Calculated properties

the aqueous cleavage of the Si-Si bond of Si(OH)2F-SiH3 (a cluster model of silicon) by HF, 3 further explicit waters, etchant at 1 mol/L, an alternative to the lowest path found, associative path
functional: r2SCAN-D4/SMD//B3LYP-D4
remark: this method missed its lab check
largest free energy barrier at 25 °C measured from the reactants or any preceding minimum: 79.5 kJ mol⁻¹

aqueous cleavage of the In-O bond of In(OH)2(H2O)-OSn(OH)3 (a cluster model of an oxide of In, Ga, Zn or Sn, such as IGZO or ITO) by oxalic acid, pathway with the entering group first bound to the metal, at 1 M etchant with 3 more explicit waters
functional: r2SCAN-D4/SMD//B3LYP-D4
remark: this method missed its lab check; the metal has fewer neighbors than in many solids, so may react far more easily than its film; the metal may hold too few waters; ωB97M-V's barriers on metals are below measured ones; forms with a further bridge, which can be much lower, were left out
largest free energy barrier at 25 °C measured from the reactants or any preceding minimum: 58.2 kJ mol⁻¹
log₁₀(k_TST/s⁻¹) per bond (25 °C, [etchant] = 1 M): 2.6

cleavage of the Si–O bond by HF in water for the Si(OSiH₃)F₂-OSiH₃ cluster model of SiO₂, with 6 extra explicit water molecules and 1 M etchant, via an associative route other than the lowest route identified
functional: LC-ωPBE-D3(BJ)/SMD//B3LYP-D4
remark: this method missed its lab check
largest free energy barrier at 25 °C measured from the reactants or any preceding minimum: 55.8 kJ mol⁻¹

wet-etch step in which aqueous H₂O₂ breaks the Zr-O bond of the ZrO₂ cluster model Zr(OH)₃-OZr(OH)₃ while keeping its own O-O bond, pathway with the entering group first bound to the metal, at 1 M etchant with 3 more explicit waters
functional: r2SCAN-D4/SMD//B3LYP-D4
remark: this method missed its lab check; the metal has fewer neighbors than in many solids, so may react far more easily than its film; the metal may hold too few waters; ωB97M-V's barriers on metals are below measured ones; forms with a further bridge, which can be much lower, were left out
largest free energy barrier at 25 °C measured from the reactants or any preceding minimum: 56.8 kJ mol⁻¹
log₁₀(k_TST/s⁻¹) per bond (25 °C, [etchant] = 1 M): 2.8

Si–Si bond scission by OH⁻ in water for the silicon model cluster Si(SiH₃)F₂–SiH₃, associative pathway, 3 additional explicit waters, etchant concentration 1 mol/L
functional: ωB97M-V/SMD//B3LYP-D4
remark: this method missed its lab check
largest free energy barrier at 25 °C measured from the reactants or any preceding minimum: 43.4 kJ mol⁻¹
log₁₀(k_TST/s⁻¹) per bond (25 °C, [etchant] = 1 M): 5.2

hydrolytic Si–N scission mediated by aqueous H₃PO₄ in a Si(NH₂)₃-NHSiF₃ cluster representing silicon nitride, with 3 extra explicit water molecules and 1 M etchant, via an associative route other than the lowest route identified
functional: r2SCAN-D4/SMD//B3LYP-D4
remark: this method missed its lab check; ωB97M-V's Si-N barriers are far below those from measured etch rates
largest free energy barrier at 25 °C measured from the reactants or any preceding minimum: 107.9 kJ mol⁻¹

reaction of the F⁻ anion with Sc(OH)₂(H₂O)–OSc(OH)₂(H₂O) (model compound for Sc₂O₃) that cleaves the Sc–O linkage in water, 1 M etchant, 3 extra explicit solvent waters, competing path to the lowest found, bond from metal to incoming group forms first
functional: ωB97M-V/SMD//B3LYP-D4
remark: this method missed its lab check; the metal has fewer neighbors than in many solids, so may react far more easily than its film; the metal may hold too few waters; ωB97M-V's barriers on metals are below measured ones; forms with a further bridge, which can be much lower, were left out
largest free energy barrier at 25 °C measured from the reactants or any preceding minimum: 52.0 kJ mol⁻¹

cleavage of the Si–Ge bond by HF in water for the SiH₂(GeH₃)-GeH₃ cluster model of SiGe, associative pathway, 3 additional explicit waters, etchant concentration 1 mol/L
functional: DLPNO-CCSD(T)/CBS//B3LYP-D4 plus ωB97M-V/SMD solvation
remark: this method missed its lab check; ωB97M-V's barriers for Ge and SiGe are far above those from measured etch rates
largest free energy barrier at 25 °C measured from the reactants or any preceding minimum: 104.1 kJ mol⁻¹
log₁₀(k_TST/s⁻¹) per bond (25 °C, [etchant] = 1 M): -5.4

reaction of Si(OSiH₃)(OH)₂–OSiH₃ (model compound for SiO₂) with HF and the H₃O⁺ ion that cleaves the Si–O linkage in water, associative mechanism, not the lowest pathway located, 3 additional explicit waters, preformed etchant complex at 1 mol/L
functional: ωB97M-V/C-PCM//B3LYP-D4
remark: this method missed its lab check
largest free energy barrier at 25 °C measured from the reactants or any preceding minimum: 78.4 kJ mol⁻¹

aqueous cleavage of the Si-O bond of Si(CH=CH2)(OH)2-OSiH3 (a cluster model of a low-k film or a silane's monolayer) by F⁻, associative pathway, 3 additional explicit waters, etchant concentration 1 mol/L
functional: LC-ωPBE-D3(BJ)/SMD//B3LYP-D4
remark: this method missed its lab check
largest free energy barrier at 25 °C measured from the reactants or any preceding minimum: 69.8 kJ mol⁻¹
log₁₀(k_TST/s⁻¹) per bond (25 °C, [etchant] = 1 M): 0.6

oxidation of SiH(GeH₃)(SiH₃)-SiH₃ (a cluster analogue of SiGe) at its Si-Si linkage by H₂O₂ in aqueous media, concerted oxidation pathway, an alternative to the lowest one located, 3 additional explicit waters, etchant concentration 1 mol/L
functional: LC-ωPBE-D3(BJ)/SMD//B3LYP-D4
remark: this method missed its lab check
largest free energy barrier at 25 °C measured from the reactants or any preceding minimum: 164.3 kJ mol⁻¹

H₃O⁺-assisted hydrolysis of the Hf–N bond of Hf(OH)₃-NHHf(OH)₃ (a model cluster for the oxidized hafnium nitride surface) in water, hydrolytic pathway, 1 M etchant, 3 added explicit waters
functional: LC-ωPBE-D3(BJ)/SMD//B3LYP-D4
remark: this method missed its lab check; rough, as its top isn't a saddle; the metal has fewer neighbors than in many solids, so may react far more easily than its film; the metal may hold too few waters; ωB97M-V's barriers on metals are below measured ones; forms with a further bridge, which can be much lower, were left out
largest free energy barrier at 25 °C measured from the reactants or any preceding minimum: 59.4 kJ mol⁻¹
log₁₀(k_TST/s⁻¹) per bond (25 °C, [etchant] = 1 M): 2.4

F⁻-promoted Si–O bond hydrolysis of the SiO₂ cluster model Si(OH)₂F-OSiH₃ in water, associative pathway, 3 additional explicit waters, etchant concentration 1 mol/L
functional: LC-ωPBE-D3(BJ)/SMD//B3LYP-D4
remark: this method missed its lab check
largest free energy barrier at 25 °C measured from the reactants or any preceding minimum: 41.7 kJ mol⁻¹
log₁₀(k_TST/s⁻¹) per bond (25 °C, [etchant] = 1 M): 5.5

aqueous cleavage of the Si-O bond of SiH2(OSiH3)-OSiH3 (a cluster model of hydrogen silsesquioxane) by acid hydrolysis with H3O⁺, associative pathway, 3 additional explicit waters, etchant concentration 1 mol/L
functional: ωB97M-V/C-PCM//B3LYP-D4
remark: this method missed its lab check; probably too high, as the hydronium must stay beside the bond
largest free energy barrier at 25 °C measured from the reactants or any preceding minimum: 81.4 kJ mol⁻¹
log₁₀(k_TST/s⁻¹) per bond (25 °C, [etchant] = 1 M): -1.5

Si–O bond cleavage in Si(CH₃)₃-OSi(OH)₃ (silylated oxide or low-k film cluster model) by OH⁻ in aqueous solution, associative pathway, 3 additional explicit waters, etchant concentration 1 mol/L
functional: r2SCAN-D4/SMD//B3LYP-D4
remark: this method missed its lab check
largest free energy barrier at 25 °C measured from the reactants or any preceding minimum: 87.8 kJ mol⁻¹
log₁₀(k_TST/s⁻¹) per bond (25 °C, [etchant] = 1 M): -2.6

cleavage of the Hf–O bond by H₃PO₄ in water for the Hf(OH)₂F-OHf(OH)₃ cluster model of HfO₂, pathway with the entering group first bound to the metal, at 1 M etchant with 3 more explicit waters
functional: r2SCAN-D4/SMD//B3LYP-D4
remark: this method missed its lab check; the metal has fewer neighbors than in many solids, so may react far more easily than its film; the metal may hold too few waters; ωB97M-V's barriers on metals are below measured ones; forms with a further bridge, which can be much lower, were left out
largest free energy barrier at 25 °C measured from the reactants or any preceding minimum: 71.3 kJ mol⁻¹
log₁₀(k_TST/s⁻¹) per bond (25 °C, [etchant] = 1 M): 0.3